Computed values

| Formula | Symmetry | Method | Result |
|---|---|---|---|
| Cs3Ir2H9 | P63/mmc | r²SCAN | rms displacement at 298 K (Cs, c) 0.181 Å; rms displacement at 298 K (Cs, perpendicular to c) 0.162 Å; rms displacement at 298 K (Ir, c) 0.135 Å; rms displacement at 298 K (Ir, perpendicular to c) 0.137 Å; rms displacement at 298 K (H, c) 0.196 Å; rms displacement at 298 K (H, perpendicular to c) 0.206 Å |
| magnesium aluminum tantalum nitride Mg2AlTaN4 | Pmn21, No. 31 | r²SCAN | rms displacement at 298 K (Mg, a) 0.070 Å; rms displacement at 298 K (Mg, b) 0.068 Å; rms displacement at 298 K (Mg, c) 0.080 Å; rms displacement at 298 K (Al, a) 0.061 Å; rms displacement at 298 K (Al, b) 0.063 Å; rms displacement at 298 K (Al, c) 0.067 Å |
| barium magnesium bismuth antimonide BaMg2BiSb | P3m1, No. 156 | r2SCAN+rVV10 | rms displacement at 298 K (Sb, c) 0.098 Å; rms displacement at 298 K (Sb, perpendicular to c) 0.099 Å |
| AgTaS3 | Cmcm | r²SCAN | rms displacement at 298 K (Ag, a) 0.250 Å; rms displacement at 298 K (Ag, b) 0.152 Å; rms displacement at 298 K (Ag, c) 0.150 Å; rms displacement at 298 K (Ta, a) 0.065 Å; rms displacement at 298 K (Ta, b) 0.074 Å; rms displacement at 298 K (Ta, c) 0.058 Å |
| CuCaSF | P4/nmm, No. 129 | r²SCAN | rms displacement at 298 K (F, c) 0.098 Å; rms displacement at 298 K (F, perpendicular to c) 0.089 Å |
| Ni2SrTeO6 | R3, No. 146 | r2SCAN+U | rms displacement at 298 K (O, c) 0.084 Å; rms displacement at 298 K (O, perpendicular to c) 0.081 Å |
| eta-Sn4Au | Ccce, No. 68 | r²SCAN | rms displacement at 298 K (Au, a) 0.124 Å; rms displacement at 298 K (Au, b) 0.143 Å; rms displacement at 298 K (Au, c) 0.121 Å; rms displacement at 298 K (Sn, a) 0.131 Å; rms displacement at 298 K (Sn, b) 0.137 Å; rms displacement at 298 K (Sn, c) 0.136 Å |
| Cd2K2OSe2 | C2/m, No. 12 | r2SCAN+rVV10 | rms displacement at 298 K (K, a) 0.151 Å; rms displacement at 298 K (K, b) 0.144 Å; rms displacement at 298 K (K, c) 0.137 Å; rms displacement at 298 K (Cd, a) 0.107 Å; rms displacement at 298 K (Cd, b) 0.119 Å; rms displacement at 298 K (Cd, c) 0.149 Å |